In experiments on Ni3Mn (Pm-3m), the saturation moment per atom is 1.1 μB (Cu3Au type, 0 K, ordered). At the optPBE-vdW level, L12 Ni3Mn shows a total magnetic moment per atom of 1.1 μ_B/atom.
At the DFT-PBEsol level, Ca2AuO3 (C2/m, #12) shows a heat of formation of -2.0 eV atom⁻¹.
According to EAM (force field), ordered TaMo1.5W1.5 (Pmmm, #47) ((1,1) superlattice) has a V/N of 16 Å^3/atom.
At the DFT (LDA) level, IrPtAl2 (R-3m, #166) ((2,2) superlattice) (remark: doubtful: it includes the strain energy of another functional's geometry) shows a heat of formation of -0.9 eV atom⁻¹.
At the DFT-r2SCAN level, Na2SrSeS (P-3m1, #164) ((2,2) superlattice) shows a heat of formation of -1.7 eV atom⁻¹.
According to DFT-r2SCAN, ScZrN2 (P4/mmm, #123) has a V/N of 12 Å^3/atom.
At the PET-MAD-S 1.6 (machine-learned potential) level, Hf2Au2InGa (R3m, #160) ((1,1) superlattice) shows an incompressibility of 125 GPa.
According to PBEsol+SOC, TaTiSi (P4/nbm, #125) ((2,2) superlattice) has a density of states within about 0.4 eV of the Fermi energy of 0.582 states/eV per atom.
At the DFT-HSE06 level, UCuSn (P63/mmc) shows a density of states within about 0.4 eV of the Fermi energy of 0.502 states/eV per atom, a spin polarization around the Fermi energy of 13.46 % and a largest atomic spin magnetic moment of 2.403 μ_B.
At the DFT-PBEsol level, TiCrMo2C2N2 (P-3m1) (2 + 2 superlattice) shows a crystal density of 7.524 g/cc, a mean distance to the closest neighbouring atom of 2.101 Å, a cell parameter a of 2.819 Å, a c-axis length of 22.05 Å, a Cr–neighbour distance averaged over the 6 closest atoms of 2.045 Å and a Ti–neighbour distance averaged over the 6 closest atoms of 2.153 Å.
According to DFT-PBEsol, MnCo6Pt (Pmm2, #25) (remark: doubtful) has a total magnetic moment per atom of 0.9 μ_B/atom.
According to DFT-HSE06, Mo2RhCo (P4/mmm) has a V/N of 13 Å^3/atom.